{"compound": "amorphous silver-germanium-tellurium-selenium (13 at.% Ag, 16 at.% Ge, 42 at.% Te and 29 at.% Se)", "method": "r²SCAN+rVV10", "remark": "a learned potential made the glass; this method failed its lab check; its conductivities tend to be low", "κ_AF at 600 K [W/m-K]": 0.146}
{"compound": "amorphous Al20.4B19.6O60", "method": "r²SCAN+rVV10", "remark": "a learned potential made the glass; this method failed its lab check; its conductivities tend to be low", "κ_AF at 100 K [W/m-K]": 0.411, "κ_AF at 150 K [W/m-K]": 0.599, "κ_AF at 200 K [W/m-K]": 0.739, "κ_AF at 250 K [W/m-K]": 0.844, "κ_AF at 400 K [W/m-K]": 1.03, "κ_AF at 500 K [W/m-K]": 1.10}
{"compound": "amorphous Zn24Sn17.4O58.7", "method": "r²SCAN+rVV10", "remark": "a learned potential made the glass; this method failed its lab check; its conductivities tend to be low", "κ_AF at 600 K [W/m-K]": 0.922}
{"compound": "amorphous Al19.4Zr17.2O63.4", "method": "r²SCAN+rVV10", "remark": "a learned potential made the glass; this method failed its lab check; its conductivities tend to be low", "κ_AF at 600 K [W/m-K]": 1.41}